First-principles data

Fe3Co3Pd2Ni4 (space group Cm, #8), +3.6% uniaxial strain along [100], other dimensions held
functional: SevenNet-l3i5 (machine-learned potential)
energy relative to the unstrained structure: 12.17 meV per atom
uniaxial stress σ (positive in tension): 8.455 GPa

LiAlH4 (space group P-43m), +1.5% biaxial strain in the (110) plane, other dimensions held
functional: MACE-MPA-0 (machine-learned potential)
energy relative to the unstrained structure: 0.561 meV per atom
mean in-plane stress (negative in compression): 0.527 GPa

ordered HgS0.5Te0.5 (space group P-4m2, #115), +0.5% uniaxial strain along [001]
functional: PBE+D4+SOC
energy relative to the unstrained structure: 0.055 meV per atom
uniaxial stress σ (positive in tension): 0.102 GPa

Bi2TeSe (space group P3m1), -4.5% uniaxial strain along [1-100], other dimensions held
functional: PBE+D3(BJ)
energy relative to the unstrained structure: 17.50 meV per atom
uniaxial stress σ (positive in tension): -4.144 GPa

Pb5Hf4ZrO15 (space group Cmm2, #35), +2% biaxial strain in the (001) plane, other dimensions held
functional: MACE-MPA-0 (machine-learned potential)
energy relative to the unstrained structure: 11.44 meV per atom
mean in-plane stress (negative in compression): 5.816 GPa

WTe2, two-dimensional crystal, -1.5% biaxial strain in its plane
functional: Stillinger-Weber (force field)
energy relative to the unstrained structure: 5.513 meV per atom
average in-plane stress σ2D (+ tensile, − compressive): -1.644 N/m

Al2TaNbO8 (space group Cm, #8), +2.4% biaxial strain in the (010) plane
functional: PBE
energy relative to the unstrained structure: 13.72 meV per atom
mean in-plane stress (negative in compression): 7.355 GPa

zinc blende SnC, +0.8% uniaxial strain along [110]
functional: BLYP
energy relative to the unstrained structure: 0.680 meV per atom
uniaxial stress σ (positive in tension): 1.523 GPa

CsBiF4 (space group R-3m, #166), +0.75% shear strain between [0001] and [1-100]
functional: PBEsol
energy relative to the unstrained structure: 0.073 meV per atom
shear stress: 0.142 GPa

CoCuInSb (space group Pmn21, #31), +2.4% biaxial strain in the (001) plane
functional: PET-OMat-S (machine-learned potential)
energy relative to the unstrained structure: 6.224 meV per atom
mean in-plane stress (negative in compression): 2.332 GPa

ordered In0.75Ga0.25S, two-dimensional crystal, +0.5% biaxial strain in its plane
functional: SevenNet-0 (machine-learned potential)
energy relative to the unstrained structure: 0.398 meV per atom
average in-plane stress σ2D (+ tensile, − compressive): 0.392 N/m

Nb3Mo5N8 (space group Cm, #8), +1.6% uniaxial strain along [100]
functional: PBE
energy relative to the unstrained structure: 3.108 meV per atom
uniaxial stress σ (positive in tension): 5.693 GPa

ordered Sn0.5Si0.5C (space group P63mc, #186), -2.4% biaxial strain in the (0001) plane, other dimensions held
functional: PET-OMAD-S+D3(BJ) (machine-learned potential)
energy relative to the unstrained structure: 20.11 meV per atom
mean in-plane stress (negative in compression): -11.22 GPa

Li5TaO5 (space group C2/m, #12), +1.5% uniaxial strain along [100]
functional: PBE
energy relative to the unstrained structure: 0.976 meV per atom
uniaxial stress σ (positive in tension): 2.085 GPa

ordered GeS0.125Se0.875 (space group Pm, #6), +2.4% uniaxial strain along [010], other dimensions held
functional: rev-vdW-DF2
energy relative to the unstrained structure: 3.347 meV per atom
uniaxial stress σ (positive in tension): 1.956 GPa

ordered In0.5Al0.5N (space group Cm, #8), +1.5% uniaxial strain along [100]
functional: RPBE
energy relative to the unstrained structure: 1.811 meV per atom
uniaxial stress σ (positive in tension): 2.986 GPa

GaInO3 (space group R32, #155), +1.5% uniaxial strain along [0001], other dimensions held
functional: PBEsol
energy relative to the unstrained structure: 1.743 meV per atom
uniaxial stress σ (positive in tension): 3.803 GPa

hexagonal H2CdO2, -1% uniaxial strain along [0001]
functional: MACE-MPA-0+D3(BJ) (machine-learned potential)
energy relative to the unstrained structure: 0.165 meV per atom
uniaxial stress σ (positive in tension): -0.534 GPa

ordered Mg0.5Zn0.5O (space group R-3m, #166), -2.4% biaxial strain in the (0001) plane
functional: LDA
energy relative to the unstrained structure: 13.32 meV per atom
mean in-plane stress (negative in compression): -9.792 GPa

Au4PbBi (space group F-43m, #216), -0.8% biaxial strain in the (001) plane
functional: PBE
remark: doubtful
energy relative to the unstrained structure: 0.131 meV per atom

Sr2MgWO6 (space group I4/m), -3% biaxial strain in the (001) plane
functional: PBEsol
energy relative to the unstrained structure: 18.35 meV per atom
mean in-plane stress (negative in compression): -8.162 GPa

Zr4TaC5 (space group I4/mmm, #139), +1.6% uniaxial strain along [100]
functional: SevenNet-0 (machine-learned potential)
energy relative to the unstrained structure: 3.333 meV per atom
uniaxial stress σ (positive in tension): 5.269 GPa

CuAu-ordered GaP0.5As0.5 (space group P-4m2, #115), +1% uniaxial strain along [001]
functional: PBEsol
energy relative to the unstrained structure: 0.534 meV per atom
uniaxial stress σ (positive in tension): 0.894 GPa

Fe2TiO5 (space group Cmc21), +3% uniaxial strain along [100], other dimensions held
functional: rigid-ion Morse (force field)
energy relative to the unstrained structure: 9.866 meV per atom
uniaxial stress σ (positive in tension): 9.118 GPa